Simulation summary

Formula  Space group  System  Method  Density of states within about 0.4 eV of the Fermi level [states/eV per atom]
Ti4WC4N  R-3m  oxygen dopant on a nitrogen site (O_N), sublattice concentration 1/4  DFT-r2SCAN  0.330